## tetragonal YInGa4Sc2N8 (No. 119)
MACE-MPA-0 (machine-learned potential) results
volume: 14 Å³ per atom

## Ga3Al3N5P (P3m1), neutral N vacancy (site 5 of 5), 36-atom cell
r2SCAN meta-GGA results
mean outward shift of the defect site's first shell of neighbours: -0.069 Å
largest shift of a host atom: 0.102 Å

## NiSi (nickel monosilicide), (001)-cut slab, approx. thickness 8 Å, Co instead of the outermost Ni
GGA-PBE results
calculated band gap: 0.0 eV

## monoclinic HfGeSi4N8 (No. 6)
GGA-PBEsol results
static dielectric constant: 11

## alpha-gallium oxide (0001) surface (No. 167), film thickness 4.5 Å
PBE0@PBE results
calculated smallest direct gap: 4.681 eV
measured: bulk Ga2O3 (corundum, R-3c): smallest direct gap = 5.32 eV

## GaVC2 (P63mc)
GGA-PBEsol results
remark: doubtful
formation energy: 0.5 eV per atom

## 6R-calcium disilicide (No. 166), Sc-on-Ca substitution (Sc_Ca), 12.5% Sc-doped
SCAN results
density of states within about 0.4 eV of the Fermi level: 0.217 states/eV per atom

## orthorhombic Mo-Ir-Pt compound Mo4IrPt3 (No. 25)
PET-MAD-S 1.6 (machine-learned potential) results
formation energy: -0.3 eV per atom